| Compound | Case | Theory | H-Cl distance at the transition state (a bond that the reaction forms) [Å] | Hf-H distance at the transition state (a bond that the reaction forms) [Å] | H-H distance at the transition state (a bond that the reaction breaks) [Å] | Hf-Cl distance at the transition state (a bond that the reaction breaks) [Å] | Lower bound on the transition state's imaginary frequency [cm-1] |
|---|---|---|---|---|---|---|---|
| α-cristobalite SiO2(101) with 4.9 single Si-OH groups per nm² | reaction O-HfCl3* + H2 → O-HfHCl2* + HCl (co-reactant's ligand exchange; following O-H* + HfCl4 → O-HfCl3* + HCl; the grafted Hf is bonded to one O and one OH of the surface), 1.63 nm² cell | r2SCAN+rVV10 | 1.46 | 1.90 | 1.09 | 3.50 | 97 |